We ran DFT (r2SCAN) on Ru80P20 (amorphous) (without spin) (remark: a learned potential made the glass) and found that its mean Bader charge q(P) is -0.18 e and its mean Bader charge q(Ru) is 0.04 e.